DFT results

At the rev-vdW-DF2 level, the adsorbed-state conversion of Ti(NH2)Cl2 into Ti(HCl)(NH)Cl on (100)-oriented TiN with nitrogen/titanium surface termination shows a length of the breaking N-H bond in the transition state of 3.19 Å, a Cl-H bond length in the transition state (forming bond) of 1.30 Å, an absolute value of the transition-state imaginary frequency, frozen slab of 211 cm^-1, a net charge on the adsorbate at the saddle point (Bader partitioning) of -0.27 e and a ZPVE correction to the forward barrier height of -0.16 eV.

At the HSE06 on r2SCAN geometries level, interstitial H (charge 0; as H on metal; nearest metals Zn at 1.7 Å, Zn at 1.8 Å, Ga at 3.2 Å, Ga at 3.3 Å and Ga at 3.3 Å) in amorphous Ga-Zn oxide (Ga:Zn = 1:1) (remark: not checked against measurements; a learned potential made the glass; the structure isn't a minimum in HSE06; this form is never the stable one in HSE06) shows a standard deviation of the full EPR spectrum due to In, Ga and H hyperfine splittings of 15.5 mT, an overall ESR hyperfine broadening from In, Ga and H nuclei (standard deviation σ, single dominant nucleus excluded) of 1.2 mT and a spin participation ratio (as a fraction of a cell of about 160 atoms) of 0.045.